{"compound": "MgSiF6", "space_group": "R-3", "method": "HSE", "theoretical min. direct gap [eV]": 10.13}
{"compound": "calcite CaCO3", "space_group": "R-3c", "system": "+0.75% biaxial strain in the (10-10) plane", "method": "GGA-PBEsol", "theoretical min. direct gap [eV]": 5.077}